First-principles data

According to HSE06, O-site F in KZn2(BO3)Cl2 [R32] has a transition level above valence band (+1/-1) of 4.10 eV and a transition level below conduction band (+1/-1) of 1.49 eV.